Q: What does PBE give for the (001) surface of CdAs (Pbca) (4.1 Å film)?
A: The mean distance to the nearest neighbour is 2.562 Å, the distance between the film's outermost nuclei is 1.980 Å and the shortest distance between two atoms is 2.540 Å.

Q: What does AM05 give for Rb₂N₂O₃SeS₂ (Pm) (remark: doubtful)?
A: The hole mass (harmonic mean over directions) is 2.262 m_e.

Task: estimate the MACE-MPA-0 (machine-learned potential) result for the neutral oxygen vacancy (next to 2 Ta) in YTaO₄ (I4̄m2) (30-atom cell, from the pure elements).
Answer: formation energy 6.00 eV

Q: What does r²SCAN give for α-Ga₂O₃ (0001) (R3̄c) (6.7 Å film)?
A: The ionization potential is 7.27 eV.

Task: estimate the PBE result for a neutral molybdenum self-interstitial in ordered W₀.₅Mo₀.₅S₂ (P6̄m2) (under -3% of biaxial strain in the (0001) plane, 24-atom cell, from the pure elements) (remark: doubtful: it includes the strain energy of another functional's geometry).
Answer: formation energy 3.37 eV

Q: What does PBE give for TaWGe₂Si₂ (Amm2)?
A: The density of states within about 0.2 eV of the Fermi level is 0.256 states/eV per atom.

Task: estimate the PBE result for substitutional gallium on the silicon site (site 1 of 2) in Ge₃Si₂C (P3m1) (1 in 8).
Answer: lattice constant a 3.741 Å, lattice constant c 9.339 Å and change in volume per atom 0.457 %

Task: estimate the PBEsol result for the (110) surface of B2 NiMn (Pm-3m) (10.3 Å film).
Answer: net magnetic moment 2.18 μB per atom

Task: estimate the PBEsol result for substitutional magnesium on the iron site in HFeSe₂ (Pnnm) (under +0.8% of biaxial strain in the (001) plane (on the ordered crystal's own axes), 12.5% Mg) (remark: doubtful: the average over energy may be far from the value at the Fermi level itself, and can even change the other way).
Answer: density of states within about 0.4 eV of the Fermi level 0.585 states/eV per atom and spin polarisation near the Fermi level -20.10 %

Q: What does PBEsol give for the neutral aluminum vacancy in LaYAl₂O₆ (R32) (40-atom cell, from the pure elements) (remark: doubtful: it includes the strain energy of another functional's geometry)?
A: The formation energy is 11.98 eV.

Q: What does PBEsol give for the neutral cadmium vacancy in hexagonal CdSe (36-atom cell)?
A: The calculated widest gap near the Fermi level is 0.706 eV and the calculated gap between filled and empty levels is 0.000 eV.
In the lab, undoped CdSe (hexagonal, P63mc) shows a band gap of 1.74 eV.

Task: estimate the LDA result for the (010) surface of Ag3Zn (C2/m) (4.3 Å film).
Answer: mean distance to the nearest neighbour 2.644 Å, distance between the film's outermost nuclei 2.752 Å and shortest distance between two atoms 2.535 Å

Q: What does MACE-MPA-0 (machine-learned potential) give for the (110) surface of zinc-blende InP (F-43m) (12.5 Å film)?
A: The surface energy is 0.56 J/m².
Experimentally, it has a surface energy of 0.86 J/m² (single crystal, (110) face, indentation bend fracture).

Q: What does r²SCAN give for Se substituting for I in Ca2PI (R-3m) (14.3% Se)?
A: The lattice constant a is 4.274 Å, the lattice constant c is 22.01 Å, the mean distance from the doped site to its 6 nearest neighbours is 3.138 Å and the change in volume per atom is -2.765 %.

Task: estimate the LDA result for AgLi (R3̄m).
Answer: density of states within about 0.4 eV of the Fermi level 0.279 states/eV per atom

Q: What does PBEsol give for substitutional bismuth on the sulfur site in AgInSSe (R3m) (1 in 7)?
A: The substitution energy is 1.62 eV.

Task: estimate the HSE06@PBE result for the (0001) surface of beta-Ge3N4 (P63/m) (7.7 Å film).
Answer: ionization potential 6.81 eV

Task: estimate the PBE result for Ga₃As₂Sb (100) (I4̄m2) (8.2 Å film).
Answer: calculated smallest direct gap 0.672 eV

Task: estimate the PBE result for substitutional indium on the tungsten site in a sheet of WS₂ (1 in 12).
Answer: lattice constant a 3.238 Å, height between the outermost atoms 3.170 Å, mean distance from the doped site to its 6 nearest neighbours 2.610 Å and change in area per atom 3.199 %

Q: What does PBE0@PBE give for Ca₂OsH₆ (Fm3̄m)?
A: The calculated smallest direct gap is 4.861 eV.

Task: estimate the PBEsol result for substitutional mercury on the magnesium site in Mg₂Al₅ (I4/mmm) (1 in 10).
Answer: lattice constant a 2.903 Å, lattice constant c 29.37 Å, mean distance from the doped site to its 12 nearest neighbours 2.971 Å and change in volume per atom 0.045 %

Task: estimate the PBE result for alpha-CdSO₄.
Answer: formation energy -1.34 eV per atom
When it is measured, the formation enthalpy is -926.17 kJ/mol, or -1.5999 eV/atom (298 K).

Task: estimate the PBEsol result for the neutral oxygen vacancy (site 2 of 3) in ordered Ge₀.₂₅Si₀.₇₅O₂ (Cmmm) (24-atom cell, from the pure elements).
Answer: formation energy 5.40 eV

Task: estimate the PBE result for substitutional phosphorus on the silicon site (site 2 of 3) in ordered Ge₀.₄Si₀.₆ (C2/m) (1 in 18).
Answer: lattice constant a 13.04 Å, lattice constant b 3.952 Å, lattice constant c 9.625 Å, mean distance from the doped site to its 4 nearest neighbours 2.386 Å and change in volume per atom -0.690 %